Computed values

ordered In<sub>0.5</sub>Ga<sub>0.5</sub>S<sub>0.5</sub>Se<sub>0.5</sub> (P6<sub>3</sub>mc, hexagonal) by rVV10 → E<sub>f</sub> -0.55 eV per atom
BaSrAgBi (F-43m) by HSE06 hybrid DFT → calculated minimum vertical band gap 0.674 eV